Simulation summary

cubic PrCd(110)/cubic YPt2(110) interface | r2SCAN+rVV10 | ideal work of separation 2.91 J/m² | closest atomic contact across the interface 2.71 Å | ΔΦ (PrCd relative to YPt2) -0.898 eV
hafnium nitride chloride/zirconium nitride iodide bilayer | r2SCAN+rVV10 | Eb 13.9 meV/Å^2 | separation between the two sheets 3.57 Å | interlayer dipole step -0.0395 eV
Pnma GeSe(100) on P42/mnm TiO2(100) | r2SCAN+rVV10 with HSE06 band edges | valence band offset (GeSe relative to TiO2) 2.99 eV | conduction band offset (GeSe relative to TiO2) 0.947 eV
titanium dioxide (101) [I41/amd]/orthorhombic iron diarsenide (010) heterostructure | r2SCAN+rVV10 with HSE06 band edges | valence band offset (TiO2 relative to FeAs2) -2.23 eV | conduction band offset (TiO2 relative to FeAs2) 0.0381 eV
Fm-3m KCl(100) on Fm-3m GeTe(100) | r2SCAN+rVV10 | ideal work of separation 0.300 J/m² | closest atomic contact across the interface 3.51 Å | dipole potential step across the interface -0.634 eV
hafnium nitride bromide/molybdenum diselenide bilayer | r2SCAN+rVV10 with HSE06 band edges | conduction band offset (HfNBr relative to MoSe2) -0.204 eV
cubic magnesium silicide (110)/cubic argon(110) interface | r2SCAN+rVV10 | ideal work of separation 0.0520 J/m² | closest atomic contact across the interface 3.97 Å | dipole potential step across the interface 0.180 eV
rhombohedral barium titanate (11-20)/tetragonal AlInP2(100) [zincblende (110)] interface, lattice match 3 | r2SCAN+rVV10 | ideal work of separation 1.31 J/m² | closest atomic contact across the interface 1.78 Å | dipole potential step across the interface -1.90 eV
orthorhombic ruthenium diboride (001)/orthorhombic platinum silicide (011) interface, lattice match 2 | r2SCAN+rVV10 | ideal work of separation 2.86 J/m² | closest atomic contact across the interface 2.08 Å | ΔΦ (RuB2 relative to PtSi) -1.51 eV
Cu2CdIn2Se5 (space group C2221, orthorhombic) | r2SCAN meta-GGA | volume 25.4 Å^3/atom
hexagonal niobium nitride (10-10)/cubic gold(111) interface, lattice match 3 | r2SCAN+rVV10 | ideal work of separation 1.41 J/m² | closest atomic contact across the interface 2.24 Å | ΔΦ (NbN relative to Au) 0.165 eV
cubic barium oxide (100)/cubic VFeSb(110) heterostructure | r2SCAN+rVV10 with HSE06 band edges | valence band offset (BaO relative to VFeSb) -2.21 eV | conduction band offset (BaO relative to VFeSb) -0.432 eV
cubic scandium fluoride (110)/cubic silicon(100) interface, lattice match 4 | r2SCAN+rVV10 | ideal work of separation 0.911 J/m² | closest atomic contact across the interface 1.72 Å | dipole potential step across the interface 0.370 eV
Ga3Ag/silica gate stack | r2SCAN with HSE06 band edges (remark: a learned potential made the glass; doubtful) | hole injection barrier 5.14 eV
amorphous SiO2/HfO2 stack with an oxide layer whose cations are 50% niobium and 50% yttrium | r2SCAN meta-GGA (remark: a learned potential made the glass) | added stack thickness Δt 2.93 Å | per-cation energy referenced to the corresponding crystalline oxide -0.154 eV
tetragonal tin(110)/hexagonal yttrium fluorosulfide (10-10) interface, lattice match 3 | r2SCAN+rVV10 | closest atomic contact across the interface 2.76 Å | dipole potential step across the interface 0.0509 eV
ZrSi2 on BeTe(110) | r2SCAN meta-GGA | interfacial energy per unit area (γ_int) 0.719 J/m²
cubic rhodium silicide (111) contact to titanium dioxide (110) [P42/mnm] | r2SCAN+rVV10 with HSE06 band edges (remark: this method failed a lab check: a barrier's change between two metals on one substrate) | electron injection barrier 0.428 eV | hole injection barrier 2.95 eV
gallium antimonide/GaAs1−xSbx (x = 0.625) heterostructure on a (001) GaAs0.375Sb0.625 substrate | HSE06 + SOC | conduction band offset (GaAs0.375Sb0.625 relative to GaSb) -0.394 eV | valence band offset (GaSb relative to GaAs0.375Sb0.625) 0.315 eV | calculated Eg(GaSb) 0.696 eV | calculated Eg(GaAs0.375Sb0.625) 0.616 eV
cubic palladium(100)/cubic carbon(100) interface, lattice match 4 | r2SCAN+rVV10 | closest atomic contact across the interface 1.86 Å
cubic YZn(110)/rhombohedral indium monoselenide (0001) interface | r2SCAN+rVV10 (remark: this method failed a lab check: work of separation) | ideal work of separation 1.62 J/m²
P63/mmc Ti2AlN(0001) on R-3m Ca2AsI(0001) | r2SCAN+rVV10 with HSE06 band edges (remark: this method failed a lab check: a barrier's change between two metals on one substrate) | electron injection barrier 1.20 eV | hole injection barrier 0.900 eV
FeAlSi (space group I4mm, tetragonal) | r2SCAN meta-GGA (remark: the magnetic order is undecided) | magnetization M 0.00 μB per atom
VGe (space group P213, cubic) | r2SCAN meta-GGA | density ρ 7.23 g/cm3 | formation energy ΔEcp relative to the most competing phases 75 meV atom⁻¹ | cohesive energy 4.54 eV per atom | N(EF) 0.46 per eV per atom
Pbcn Rh2S3(100) on P4/nmm PrSF(001) | r2SCAN+rVV10 | ideal work of separation 0.635 J/m² | closest atomic contact across the interface 2.53 Å | dipole potential step across the interface 0.299 eV
orthorhombic Cu3Sn(100)/cubic lead telluride (111) interface | r2SCAN+rVV10 (remark: this method failed a lab check: work of separation) | ideal work of separation 0.582 J/m²
CaBe2As2 (space group P-3m1) | HSE06 with spin-orbit coupling where it matters, averaged at 300 K, over all directions | average effective mass of holes with the HSE06 hybrid functional 0.28 m_e
hexagonal boron nitride (0001)/tetragonal barium peroxide (110) interface | r2SCAN+rVV10 | ideal work of separation 0.424 J/m² | closest atomic contact across the interface 2.89 Å | dipole potential step across the interface 0.227 eV
orthorhombic GeAsSe(001)/orthorhombic cesium peroxide (010) heterostructure | r2SCAN+rVV10 with HSE06 band edges | valence band offset (GeAsSe relative to CsO) -1.13 eV | conduction band offset (GeAsSe relative to CsO) -2.08 eV
cubic argon(100)/tetragonal copper tungsten sulfide (001) interface | r2SCAN+rVV10 | ideal work of separation 0.159 J/m² | closest atomic contact across the interface 3.86 Å | dipole potential step across the interface -0.0838 eV
In0.1875Al0.8125As/Al0.6875Ga0.3125As0.625Sb0.375 on GaAs(001) | HSE06 + SOC | conduction band offset (Al0.6875Ga0.3125As0.625Sb0.375 relative to In0.1875Al0.8125As) 0.0695 eV | valence band offset (In0.1875Al0.8125As relative to Al0.6875Ga0.3125As0.625Sb0.375) -0.669 eV | calculated Eg(In0.1875Al0.8125As) 1.85 eV | calculated Eg(Al0.6875Ga0.3125As0.625Sb0.375) 1.25 eV
tetragonal AlInP2(100) [zincblende (110)]/cubic strontium titanate (100) interface, lattice match 4 | r2SCAN+rVV10 | ideal work of separation 1.03 J/m² | closest atomic contact across the interface 1.86 Å | dipole potential step across the interface 1.20 eV